Calculations on an O atom (bonded to 1 In and 2 Ga; 2.78 Å from the defect) at an O vacancy holding one H (charge -1; as H on metal; the missing O was bonded to 1 Ga and 2 Zn; nearest metals Ga at 1.8 Å, Zn at 2.0 Å, Zn at 2.7 Å, Ga at 3.0 Å and Ga at 3.3 Å) in a-InGaZnO4 (cooling rate 3 K/ps) with HSE06 on r2SCAN geometries (remark: such values missed their lab check; a learned potential made the glass; metals trap two of the electrons, and in HSE06 such forms are almost never as stable as charge +1; includes a lasting rearrangement of the glass) yield a ¹⁷O quadrupolar coupling constant C_Q of 4.74 MHz.